rev-vdW-DF2//r²SCAN+rVV10 predicts that the etch step (*O)(*Si)(*SiH)SiF + HF(g) → (*Si)(*SiH)SiF2···*OH (HF adding across the Si-O back bond; O inserted in one of its back bonds) on H-terminated Si(100)-(2×1) (one H per dimer atom) (1.18 nm² supercell) (remark: not checked against measurements) has a ΔE_ads prior to reaction (< 0 when bound) of -0.39 eV, an energy change on forming the product from the separated reactants of 0.34 eV and a reaction energy ΔE at the best site identified (product minus isolated reactants) of 0.13 eV.